vdW-DF3-opt1 predicts that HgMg3S3Se (space group Cm) has a formation enthalpy of -1.2 eV atom⁻¹.
r²SCAN+D3(BJ) gives Cu2Se3Zr (space group C2/m) a formation enthalpy of -0.9 eV atom⁻¹.
rev-vdW-DF2 gives Sc2InYN4 (space group Cmmm) a formation enthalpy of -1.4 eV atom⁻¹.
r²SCAN gives CdMg3O4 (space group R-3m) a formation enthalpy of -2.5 eV atom⁻¹.
SevenNet-0 (machine-learned potential) gives HgSe2Te3Zn4 (space group R3m) a formation enthalpy of -0.5 eV atom⁻¹.
PBEsol gives BiBrCl5InRb2 (space group P1) a formation enthalpy of -1.4 eV atom⁻¹.
optB86b-vdW predicts that Se2Sn3Te (space group P2_1/m) (remark: doubtful: it includes the strain energy of another functional's geometry) has a formation enthalpy of -0.4 eV atom⁻¹.
vdW-DF-cx predicts that Hg2SnGeP4 (space group I-4) (remark: doubtful: it includes the strain energy of another functional's geometry) has a formation enthalpy of 0.1 eV atom⁻¹.
MACE-MPA-0 (machine-learned potential) predicts that LuAuOSe (space group Cmme) has a formation enthalpy of -1.9 eV atom⁻¹.
MS1 gives Cd2GaBiO6 (space group R3) (remark: doubtful: it includes the strain energy of another functional's geometry) a formation enthalpy of -1.2 eV atom⁻¹.
optB86b-vdW predicts that Zn2SSe (space group Cm) (remark: doubtful: it includes the strain energy of another functional's geometry) has a formation enthalpy of -0.8 eV atom⁻¹.
PET-OMat-S (machine-learned potential) gives MoNi (space group P4/mmm) a formation enthalpy of 0.0 eV atom⁻¹.
LDA gives BaLaI5 (space group C2/c) (remark: doubtful: it includes the strain energy of another functional's geometry) a formation enthalpy of -2.0 eV atom⁻¹.
r²SCAN predicts that Al2PtRh (space group P4/mmm) has a formation enthalpy of -1.1 eV atom⁻¹.
r²SCAN+D3(BJ)-ATM predicts that CdCl4Zn (space group P222_1) (remark: doubtful: it includes the strain energy of another functional's geometry) has a formation enthalpy of -1.4 eV atom⁻¹.
PET-OMat-S (machine-learned potential) gives Fe2MnNi (space group I4/mmm) a formation enthalpy of 0.0 eV atom⁻¹.
LDA gives AlS6Sb2Sc (space group R3m) a formation enthalpy of -0.9 eV atom⁻¹.
PBEsol gives MgZrP2 (space group R-3m) a formation enthalpy of -0.9 eV atom⁻¹.
MS-PBEl gives Mg2SeTe (space group P4/nmm) (4 + 4 superlattice) a formation enthalpy of -1.0 eV atom⁻¹.
PBEsol predicts that CGe3 (space group P-6m2) has a formation enthalpy of 0.6 eV atom⁻¹.
MS2 gives F6GaLiRb2 (space group Fm-3m) (remark: doubtful: it includes the strain energy of another functional's geometry) a formation enthalpy of -2.8 eV atom⁻¹.
PBEsol gives AlHfPd5 (space group P4/mmm) a formation enthalpy of -0.8 eV atom⁻¹.
r²SCAN gives RhPdNi2Ge2 (space group P4mm) a formation enthalpy of -0.4 eV atom⁻¹.
PBEsol predicts that O4RhW (space group Cmmm) has a formation enthalpy of -1.6 eV atom⁻¹.
PBEsol predicts that Rb2TlI3 (space group Immm) has a formation enthalpy of -1.3 eV atom⁻¹.
r²SCAN predicts that Hg4Pb2S3Se3 (space group P1) has a formation enthalpy of -0.3 eV atom⁻¹.
PBEsol predicts that Al5Rh4Ru (space group P4/mmm) has a formation enthalpy of -1.0 eV atom⁻¹.
vdW-DF3-opt2 predicts that HfIr2Sc (space group I4/mmm) has a formation enthalpy of -1.0 eV atom⁻¹.
r²SCAN+D3(BJ) gives Br3Ca3Sb (space group Pm-3m) a formation enthalpy of -2.1 eV atom⁻¹.
HSE06 predicts that HgMgO4Zn2 (space group Pmm2) (remark: doubtful: it includes the strain energy of another functional's geometry) has a formation enthalpy of -1.5 eV atom⁻¹.
LDA gives B2LaNRh2 (space group I4/mmm) (remark: doubtful: it includes the strain energy of another functional's geometry) a formation enthalpy of -1.1 eV atom⁻¹.
SevenNet-0 (machine-learned potential) predicts that distrontium germanide (space group Fm-3m) has a formation enthalpy of -0.6 eV atom⁻¹.